Calculated properties

| crystal | space group | case | functional | result |
|---|---|---|---|---|
| SnAg₂BaS₄ | I222 | -2.4% [010] uniaxial strain | TASK | calculated smallest valence-to-conduction band gap at the same k-point 1.898 eV |
| SrSeF₆ | C2/m | - | DD-r²SCANH+SOC | calculated smallest valence-to-conduction band gap at the same k-point 8.537 eV |
| SrCaMn4Ge4 | Cmmm | - | r²SCAN+rVV10 | D(E) averaged from about 0.2 eV below to about 0.2 eV above EF 0.360 states/eV per atom; spin polarisation near the Fermi level 23.12 %; maximum local spin moment 3.960 μB |
| Cs2La2SSe3 | P3m1 | +1.5% biaxial strain in the (0001) plane | r²SCAN+D3(BJ) | minimum optical phonon frequency ω_min at the Γ point (imaginary modes negative) 32.52 cm^-1; average electronic part of the relative permittivity 4.710; n_avg (long-wavelength limit, mean over directions) 2.170; optical anisotropy Δn (ne − no) -0.192 |